First-principles data

According to rev-vdW-DF2//r2SCAN+rVV10, the etch step (*CH2)SiF3 + HF(g) → *CH3 + SiF4(g) (HF breaking the last Si-C back bond) on α-cristobalite SiO2(101) at a single-silanol coverage of 4.9 groups/nm² (simulation box with 1.63 nm² in-plane area) (remark: r2SCAN+rVV10 missed its lab check on barriers) has an energy barrier from the adsorbed reactants to the transition state of 1.85 eV, a transition-state energy relative to the separated reactants of 1.28 eV and a backward barrier from the surface-bound products of 2.44 eV.